DFT results

Compound & System & Theory & Remark & Shift of the vacuum level from the unmodified surface (against the potential deep in the slab) [eV] \\
\hline
hydroxylated anatase TiO$_{2}$(001) with 4.7 terminal OH/nm² after adsorption of 4.7 HCl/nm² & 1.28 nm² cell & rev-vdW-DF2//r²SCAN+rVV10 & - & 0.57 \\
GaN(10-10), starting from the clean surface, with 2.0 N per nm² each exchanged for 3 Cl & 0.99 nm² cell & RPBE//r²SCAN+rVV10 & - & 1.97 \\
initially bare monoclinic HfO2(-111), after replacing 1.5 O per nm² by 2 Cl each & 1.31 nm² cell & rev-vdW-DF2//r²SCAN+rVV10 & - & 0.55 \\
fluorinated α-Al2O3(0001), with 15.3 bridging F per nm², after replacing 2.2 O per nm² by 2 F each & 1.37 nm² cell & HSE06//r²SCAN+rVV10 & a rebuilt layer, which a real surface needn't reach & 0.58 \\
reconstructed clean β-Ga$_{2}$O$_{3}$(010) surface after adsorption of 2.9 HBr molecules per nm² & 1.37 nm² cell & rev-vdW-DF2//r²SCAN+rVV10 & - & -0.15 \\
AlN(10-10), with one NH2 on each top Al and one H on each top N, after replacing 1.1 NH2 per nm² by F & 0.93 nm² cell & r²SCAN+rVV10 & - & 0.27 \\
fluorinated bixbyite In2O3(111), with 3.4 bridging F per nm², after replacing 3.4 O per nm² by 2 F each & 1.78 nm² cell & rev-vdW-DF2//r²SCAN+rVV10 & a rebuilt layer, which a real surface needn't reach & 0.30 \\
H-passivated Si$_{0.5}$Ge$_{0.5}$(100)-2×1 (1 H/dimer atom) at an added O coverage of 1.6 atoms nm⁻² & 1.23 nm² cell & rev-vdW-DF2//r²SCAN+rVV10 & a rebuilt layer, which a real surface needn't reach; one random arrangement of the alloy; r2SCAN+rVV10 missed its lab check on level shifts & 0.05 \\
Cl-capped Si(100)-(2×1) dimer surface, one Cl per dimer atom, after F substitution of 0.8 Cl per square nanometre & 1.18 nm² cell & r²SCAN+rVV10 & this method missed its lab check on level shifts & 0.05 \\
α-cristobalite SiO2(101) with 4.9 single silanols per nm², after replacing 2.5 OH per nm² by Cl & 1.63 nm² cell & RPBE//r²SCAN+rVV10 & - & 0.39 \\
β-Si$_{3}$N$_{4}$(0001) carrying OH at 6.0 per nm² and NH at 6.0 per nm², with 0.7 OH per nm² converted to Cl & 1.50 nm² cell & rev-vdW-DF2//r²SCAN+rVV10 & the starting surface has a lower form & -0.05 \\
a rearranged form of hydroxylated hexagonal La2O3(0001), with OH, after adsorbing 1.7 HF per nm² & 1.20 nm² cell & r²SCAN+rVV10 & a rebuilt layer, which a real surface needn't reach & 0.29 \\